Calculated properties

Formula & Case & Theory & Mean bond length ⟨Pd–Cl⟩ [Å] & Average Pd–OH₂ bond length [Å] & Number of solute–H···OH₂ hydrogen bonds to the outer waters & Hydrogen-bond number N$_{HB}$ (donor: outer waters, acceptor: solute) \\
\hline
[PdCl$_2$(H$_2$O)$_2$] species in an aqueous medium & S = 0 state in square-planar geometry & B3LYP-D4/C-PCM with 12 explicit outer waters & 2.316 & 2.085 & 4 & 4 \\